Simulation summary

optB88-vdW//r²SCAN+rVV10 gives the reaction [C5H7O2]* + Mo(C6H6)2 → [C5H7O2]Mo(C6H6)* + C6H6 at a full inhibitor layer of acetylacetone (enol) (bound by Hacac + OH* → C5H7O2* + H2O; 3.6 per nm²), less one molecule per cell, on amorphous Al2O3 with 7.2×10¹⁴ OH/cm² (slab cell with a surface area of 1.11 nm²) (remark: not checked against measurements; a lower path may exist; an unconfirmed saddle; one patch of a glass that a learned potential made; the slab has a lower form) an ETS − EIS, with the adsorbed state as initial state (IS) of 2.16 eV. HSE06-D3(BJ)//r²SCAN+rVV10 predicts that the reaction O-SiH2I* + NH2 → O-SiHI* + NH3 (hydrogen abstraction by a radical; following O-H* + SiH2I2 → O-SiH2I* + HI; the grafted Si is bonded to one O of the surface) on α-cristobalite SiO2(101) surface with 4.9 single silanol groups/nm² (lateral cell size 1.63 nm²) has a calculated band gap of the thin slab before the reaction step (surface states included) of 6.28 eV, an ε_HOMO of the starting slab relative to the vacuum level of -7.59 eV, a slab ε_LUMO referenced to the vacuum level (before reaction) of -1.31 eV, a calculated thin-slab band gap with surface states for the activated complex of 3.30 eV, a calculated thin-slab Eg including surface states after reaction and desorption of any gaseous byproduct of 2.74 eV and a highest occupied level of the slab relative to the vacuum level after the reaction and removal of any gaseous product of -6.09 eV.